First-principles data

Y4PdGa12 [Im-3m]
functional: DFT-r2SCAN
resistivity at 300 K: 27.0 μΩ cm

Co3Fe4(PO4)6 [P-1]
functional: r2SCAN+U
remark: without LO-TO splitting
top optical phonon: 1204 cm⁻¹

monoclinic SrCa5Se6 [No. 12]
functional: r2SCAN+rVV10
rms displacement at 298 K (Se, a): 0.091 Å
rms displacement at 298 K (Se, b): 0.091 Å
rms displacement at 298 K (Se, c): 0.091 Å

orthorhombic CdGeAsP [No. 24], electrons in the conduction band
functional: r2SCAN+SOC
remark: The undoped crystal's own electrons and holes change the coefficient by 10 μV/K or more up to 10¹⁸ per cm³ at 900 K, and the second set's often at heavier doping and lower temperature too. Those values hang on the gap, and on giving electrons and holes the same relaxation time. r2SCAN usually makes a gap too narrow. HSE06 gives these bands a gap of 1.07 eV
Seebeck coefficient at 900 K (doping 1e+18 per cm³): -305 μV/K
Seebeck coefficient at 900 K (doping 1e+19 per cm³): -166 μV/K
Seebeck coefficient at 900 K (doping 1e+20 per cm³): -148 μV/K